1. Sb in a dilute Ag–Sb alloy at 240 °C and −0.5 GPa: VASP (PBE) (remark: positive pressure is hydrostatic tension) vacancy–solute binding energy 0.270 eV, exchange barrier Eex 0.464 eV, impurity relaxation volume 7.69 Å³, log10 of the impurity diffusion coefficient in cm² s⁻¹ -14.50